First-principles data

With HSE06+BSE, we obtain for GaAl3N4 (space group Amm2) (-1.5% biaxial strain in the (001) plane, other dimensions held) a refractive index at 589 nm including excitonic effects of 2.301.

Calculations on Ba3MgO4 (space group R-3c) with G0W0+BSE yield a refractive index at 589 nm including excitonic effects of 2.047.

Calculations on CaSc2SnO6 (space group R3, no. 146) with HSE06+BSE yield a refractive index at 589 nm including excitonic effects of 2.122.

With HSE06+BSE, we obtain for LuGaO3 (space group Imma, no. 74) a refractive index at 589 nm including excitonic effects of 2.074.